Computed values

compound & system & functional & remark & ¹⁷O quadrupolar coupling constant C_Q [MHz] \\
\hline
amorphous InGaZnO4 (cooled at 3 K/ps) & O atom (bonded to 1 In, 1 Ga and 1 Zn; to 2 Ga and 1 Zn without the defect; 2.72 Å from the defect) at an O vacancy holding two H (charge +2; as one H on metal and a hydroxyl; the missing O was bonded to 1 In, 1 Ga and 1 Zn; nearest metals In at 2.0 Å, Ga at 2.0 Å, Zn at 2.5 Å, Zn at 2.9 Å and Ga at 2.9 Å) & HSE06 on r2SCAN geometries & such values missed their lab check; a learned potential made the glass & 5.63 \\